1. brizziite (NaSbO3): DD-r2SCANH with spin-orbit coupling computed band gap 6.49 eV [measured: band gap = 3.6 eV (ilmenite)]